{"compound": "MgCd2UO6", "space_group": "P21/c", "method": "r2SCAN", "energy offset between the first and second valence bands [eV]": 0.09}
{"compound": "EuPdSi", "space_group": "P2_13, cubic", "method": "r2SCAN", "density of states at the Fermi energy [per eV per atom]": 0.48}
{"compound": "CaAg5Sn2", "space_group": "Immm", "system": "119Sn Mössbauer spectrum", "method": "r2SCAN", "δ(Sn) relative to CaSnO3 or SnO2 [mm/s]": 1.95, "electric quadrupole splitting at the tin nucleus [mm/s]": -0.61, "Sn-site Vzz [×10²¹ V/m²]": 6.47, "asymmetry parameter η of the Sn EFG tensor": 0.95}
{"compound": "Ca3GaN", "space_group": "Pm-3m, cubic", "method": "r2SCAN", "Re(ε) at 633 nm": 1.3, "dielectric loss factor ε″ at 633 nm wavelength": 5.0}
{"compound": "Mg8Pt2Ge", "space_group": "C2/m, monoclinic", "method": "r2SCAN", "nearest-neighbour Mg–Pt distance [angstrom]": 2.65, "nearest-neighbour Mg–Ge distance [angstrom]": 2.75}
{"compound": "Ba3PbTe4", "space_group": "Pmmm, orthorhombic", "method": "r²SCAN+rVV10", "mean Bader atomic volume of barium [Å³]": 29.2, "mean Bader atomic volume of lead [Å³]": 30.4, "mean Bader atomic volume of tellurium [Å³]": 52.5}
{"compound": "CsNbN2", "space_group": "Fd-3m, cubic", "method": "r²SCAN shifted to the HSE06 gap", "absorption coefficient at 589 nm from direct transitions [per μm]": 0.00, "maximum theoretical PV efficiency for a 0.5-micrometer-thick absorber (direct absorption only) [%]": 10.7}
{"compound": "ScNi4P3", "space_group": "P4/mmm, tetragonal", "method": "r2SCAN", "density of states at the Fermi energy [per eV per atom]": 0.55}
{"compound": "Pd3IrSe8", "space_group": "R-3m, rhombohedral", "method": "r²SCAN+rVV10", "unscreened free-electron (Drude) plasma energy [eV]": 2.21, "minimum unscreened plasma energy over polarizations [eV]": 1.62, "energy of the lowest-lying plasmon [eV]": 20.12, "solar energy absorption of an opaque layer [%]": 51, "T_vis of a 10 nm film [%]": 28, "hyperbolic window width [eV]": 0.00}
{"compound": "Rb2(PF6)Cl", "space_group": "C2/m, monoclinic", "method": "HSE06", "computed bandgap energy [eV]": 6.37}
{"compound": "NiMn2O6", "space_group": "C2/m, monoclinic", "method": "r²SCAN+U+rVV10 shifted to the HSE06 gap", "long-wavelength refractive index": 2.64, "ε∞": 6.94, "589 nm refractive index": 2.86, "long-wavelength birefringence": 0.576, "optical anisotropy Δn (589 nm)": 0.689, "Abbe number": 8.2}
{"compound": "Hf3ZrSe8", "space_group": "R-3m", "method": "r²SCAN+rVV10", "mean Bader atomic volume of hafnium [Å³]": 13.0, "mean Bader atomic volume of zirconium [Å³]": 13.2, "mean Bader atomic volume of selenium [Å³]": 32.4}